First-principles data

| Crystal | Space group | Case | Theory | Remark | ω_max(Γ) [1/cm] |
|---|---|---|---|---|---|
| BiInO2 | P63/mmc | ε_biax = -3.6% in the (11-20) plane | BEEF-vdW | without LO-TO splitting | 531 |
| NdCsO2 | R-3m | - | r2SCAN | without LO-TO splitting | 432 |
| Ca4N2ClI | R-3m | - | r2SCAN | without LO-TO splitting | 492 |
| SnCoFeCr | F-43m | - | r2SCAN | doubtful: the cells may be in different spin or electronic states, so their differences needn't come from the stated change; without LO-TO splitting | 262 |